Calculated properties

With r2SCAN meta-GGA, we obtain for Ni2Si (space group Cmcm) a R(450 nm) of 47 %, a R(550 nm) of 55 %, a R(633 nm) of 61 % and a R(650 nm) of 61 %.
With r2SCAN meta-GGA, we obtain for CaAgZn10 (space group Pmmm) a plasma frequency of 5.69 eV, a root-mean-square Fermi velocity of 8.21 ×10⁵ m/s, a resistivity–mean free path product (ρλ) of 13.4 ×10⁻¹⁶ Ω m², a lowest Drude plasma frequency of 5.07 eV, a highest plasma frequency ω_p in any direction of 6.32 eV and a best-axis ρλ of 12.0 ×10⁻¹⁶ Ω m².
With r2SCAN meta-GGA, we obtain for Sc2IrZn (space group P4/mmm) a mean Bader atomic volume of scandium of 10.6 Å^3, a mean Bader atomic volume of iridium of 27.7 Å^3 and a mean Bader atomic volume of zinc of 20.2 Å^3.
Calculations on MgPt3Sn5 (space group C2/c) with r2SCAN meta-GGA yield a plasma frequency of 4.64 eV, a root-mean-square Fermi velocity of 7.44 ×10⁵ m/s, a resistivity–mean free path product (ρλ) of 19.0 ×10⁻¹⁶ Ω m², a lowest Drude plasma frequency of 4.28 eV, a highest plasma frequency ω_p in any direction of 4.85 eV and a best-axis ρλ of 18.0 ×10⁻¹⁶ Ω m².
Calculations on Fr2CoSiO4 (space group Cmc21) with r²SCAN+U yield a calculated minimum direct band gap of 3.15 eV and a calculated E_gap with SO coupling of 3.14 eV.
Calculations on HfZr2Ni (space group Cmcm) with r2SCAN meta-GGA yield a mean Bader atomic volume of hafnium of 20.0 Å^3, a mean Bader atomic volume of zirconium of 19.2 Å^3 and a mean Bader atomic volume of nickel of 20.2 Å^3.
Calculations on MnCu6Ge2 (space group C2/m) with r2SCAN meta-GGA yield an E_form of 0.1 eV/atom.
With r2SCAN meta-GGA, we obtain for KNa2Hg4 (space group I4/mmm) a cell volume per atom of 28 A^3/atom.
Calculations on BiSbTe3 (space group P21/m) with r²SCAN+rVV10 yield a magnitude of e²qQ/h at the Sb site of 43.2 MHz and a highest pure quadrupole resonance frequency of antimony of 12.0 MHz.
Calculations on Y2NiPd (space group Pmn21) with r2SCAN meta-GGA yield a g(E_F) of 0.72 per eV per atom.
With r2SCAN meta-GGA, we obtain for TiP-type HfAs (space group P63/mmc) a product of resistivity and electron mean free path along the least favourable axis of 40.9 ×10⁻¹⁶ Ω m².
With r2SCAN meta-GGA, we obtain for Pr2Cr3Co14 (space group R-3m) a density of 8.18 g/cm3.
With r2SCAN meta-GGA, we obtain for TbCo6Ge6 (space group P6/mmm) a lightness in the CIE L*a*b* color space of 74, an a* coordinate in CIELAB color space of -1, a CIELAB b* of 1 and a chroma (C*_ab) of 1.
With r²SCAN+rVV10, we obtain for PtVTe4 (space group P2/m) a mean Bader atomic volume of platinum of 20.5 Å^3, a mean Bader atomic volume of vanadium of 12.1 Å^3 and a mean Bader atomic volume of tellurium of 30.7 Å^3.
Calculations on CsAu3Se2 (space group P-3m1) with r²SCAN+rVV10 shifted to the HSE06 gap yield a calculated optical absorption onset relative to E_g of 0.21 eV, an optical absorption edge at 10 μm⁻¹ (direct transitions only) of 3.02 eV, a direct absorption coefficient at 589 nm of 0.00 per μm and an ideal solar cell efficiency for a 0.5 μm thick absorber with direct absorption only of 8.6 %.
With r2SCAN meta-GGA, we obtain for K3Y3ZrSe8 (space group R-3m) a r2SCAN band gap without spin-orbit coupling of 1.77 eV.